Computed values

compound  symmetry  functional  formation energy per atom [eV per atom]
trigonal Tl$_{2}$TiF$_{6}$  P$\bar{3}$m1  SevenNet-0 (machine-learned potential)  -2.8
orthorhombic Ti$_{3}$Co$_{2}$NiSi$_{3}$  Amm2  SevenNet-0 (machine-learned potential)  -0.8